Computed values

An atomically thin sheet of beta-gallium monoselenide [P63/mmc, hexagonal] (1L) was studied in PBE+D3(BJ), where its electron band mass equals 0.15 m_e.
PdPtSe2S2 [P-1, triclinic] was studied in GGA-PBEsol, where its electron band mass equals 0.57 m_e.
Within GGA-PBEsol, YAlO3 (yttrium monoaluminate) [R-3c, rhombohedral] is found to have an electron band mass of 1.11 m_e.
Within r²SCAN, GaBAl10N12 [P1, triclinic] is found to have an electron band mass of 0.33 m_e.
Within GGA-PBEsol, Li4Zn4Sb3P [P-43m] (remark: doubtful) is found to have an electron band mass of 0.07 m_e.
Within r2SCAN+D3(BJ), a sheet of InGa3Se4 [Cm] (1 layer) is found to have an electron band mass of 0.18 m_e.
Within LDA, Ga2AsBr [Pmn21, orthorhombic] is found to have an electron band mass of 0.46 m_e.
Hf2MoWO10 [Cm] was studied in GGA-PBEsol (remark: doubtful), where its electron band mass equals 1.16 m_e.
ordered Mg0.75Cd0.25H2 [Cmmm, orthorhombic] was studied in GGA-PBEsol, where its electron band mass equals 0.38 m_e.
ordered GaP0.5Sb0.25As0.25 [I-4, tetragonal] was studied in LDA, where its electron band mass equals 0.07 m_e.
Sn2GeN4 [P21/m, monoclinic] was studied in GGA-PBEsol, where its electron band mass equals 0.13 m_e.
BaSrTiSnO6 [F-43m, cubic] was studied in LDA (VWN) (remark: doubtful), where its electron band mass equals 2.79 m_e.
Within GGA-PBEsol, MgSiO3 (magnesium metasilicate) [C2/m, monoclinic] is found to have an electron band mass of 0.42 m_e.
Within PBEsol+D3(BJ), an atomically thin sheet of ordered InTe0.5Se0.5 [R3m, rhombohedral] (2 ML) is found to have an electron band mass of 0.14 m_e.
Ti2N2ClBr [R3m] was studied in LDA, where its electron band mass equals 1.35 m_e.
Within AM05, CsKSe [F-43m, cubic] is found to have an electron band mass of 0.34 m_e.
Bi2Sb2Se3Te3 [Cm] was studied in r2SCAN+D3(BJ), where its electron band mass equals 0.17 m_e.
Within GGA-PBE, Li2TaSbO6 [R-3] is found to have an electron band mass of 0.63 m_e.
CdSO4 (anhydrous cadmium sulfate) [Cmcm, orthorhombic] was studied in GGA-PBEsol, where its electron band mass equals 0.41 m_e.
ordered Hg0.5Zn0.5SO4 [Pm, monoclinic] was studied in PBE+D3(BJ), where its electron band mass equals 0.45 m_e.
Within r²SCAN, ordered Mg0.5Zn0.5HfO3 [R3, rhombohedral] is found to have an electron band mass of 0.48 m_e.
Within rev-vdW-DF2, Sn2Ge2Se2STe [Pm] is found to have an electron band mass of 0.30 m_e.
Within vdW-DF-C09, Ba6N2BiSb [P-6m2] is found to have an electron band mass of 0.26 m_e.
Within GGA-PBE, BN [P-6m2] (remark: doubtful) is found to have an electron band mass of 0.81 m_e.
Within GGA-PBEsol, LiBiSeTe [Pmn21, orthorhombic] is found to have an electron band mass of 0.29 m_e.
Within GGA-PBEsol, GeSiO4 [F222] is found to have an electron band mass of 0.39 m_e.
Within r²SCAN, ordered Sn0.5Ge0.5SSe [Pm, monoclinic] is found to have an electron band mass of 0.42 m_e.
Within r²SCAN, an atomically thin sheet of SnPtS4 [C2/m, monoclinic] (1L) is found to have an electron band mass of 0.50 m_e.
ScTaO4 (scandium orthotantalate) [I41md, tetragonal] was studied in GGA-PBE, where its electron band mass equals 0.91 m_e.
ordered AlSe0.5S0.5 [P63mc, hexagonal] was studied in r2SCAN+D4, where its electron band mass equals 0.50 m_e.
Within rVV10, a sheet of ScGe2SbS5 [P3m1] (1 layer) (remark: doubtful) is found to have an electron band mass of 3.08 m_e.
Within GGA-PBE, LuInGaAlO6 [Cm] is found to have an electron band mass of 0.29 m_e.